Computed values

Within PET-OMAD-S (machine-learned potential), ordered PbSe$_{0.25}$Te$_{0.75}$ in No. 12 is found to have an atomic volume of 32 Å³ per atom.
Ca4ZnO5 in I4/m was studied in DFT (PBE), where its effective mass of electrons equals 0.40 m_0.
Within SevenNet-0 (machine-learned potential), SnSrHf2O6 in P4/mmm is found to have a heat of formation of -2.9 eV atom⁻¹.
Within DFT (PBEsol), NaTl-type LiGa (remark: doubtful) is found to have a DOS within ~0.2 eV of E$_F$ of 0.126 states/eV per atom.